## Co5CuAl6 (space group Cmmm)
SevenNet-0 (machine-learned potential) results
bulk modulus: 170 GPa

## MnFe2Al (space group P4/mmm)
r2SCAN results
remark: doubtful
bulk modulus: 152 GPa

## YLuMg2P2O2 (space group P2/m)
MACE-MPA-0+D3(BJ) (machine-learned potential) results
bulk modulus: 106 GPa

## InSbSe2 (space group R-3m)
r2SCAN results
bulk modulus: 40 GPa

## CdCN2 (cadmium cyanamide) (space group P63/mmc)
PET-OMat-S (machine-learned potential) results
bulk modulus: 87 GPa

## InGa3BBi5 (space group R3m)
PET-MAD-S 1.6 (machine-learned potential) results
bulk modulus: 43 GPa

## VMo6Cr (space group Cmmm)
r2SCAN results
bulk modulus: 262 GPa

## ordered Cs0.5Rb0.5LiTe (space group P4mm)
PBEsol results
bulk modulus: 18 GPa

## Zr4PbC2Se (space group P-6m2), fixed Zr4SnC2Se cell
PBEsol results
bulk modulus: 153 GPa

## InPd6Te (space group P4/mmm)
PBEsol results
bulk modulus: 169 GPa

## SrVCoP2 (space group I-4m2)
MACE-MPA-0 (machine-learned potential) results
bulk modulus: 70 GPa

## HfZr3Ti3Al (space group P3m1)
PET-OMAD-S (machine-learned potential) results
bulk modulus: 99 GPa

## OsBi6O12 (space group R-3)
CHGNet 0.3.0 (machine-learned potential) results
bulk modulus: 75 GPa

## KIrO2 (space group P-3m1)
r2SCAN results
bulk modulus: 123 GPa

## La6GeSb2 (space group Amm2)
SevenNet-0 (machine-learned potential) results
remark: doubtful
bulk modulus: 46 GPa

## Ca8Rh (space group Fm-3m)
HISS results
bulk modulus: 18 GPa